Task: estimate the r2SCAN result for a (100)-oriented SnTi3O8 surface in #65.
Answer: IP 7.67 eV